Computed values

Calculations on an In atom (bonded to 5 O; 3.63 Å from the defect) at an O vacancy holding one H (charge -1; as H on metal; the missing O was bonded to 3 In; nearest metals In at 2.0 Å, In at 2.6 Å, In at 2.9 Å, Zn at 3.1 Å and In at 3.6 Å) in amorphous InGaZnO4 of low density (4.75 g/cm³) with HSE06 on r2SCAN geometries (remark: such values missed their lab check, which had only other elements; a learned potential made the glass; metals trap two of the electrons, and in HSE06 such forms are almost never as stable as charge +1) yield a C_Q(¹¹⁵In) of 361 MHz.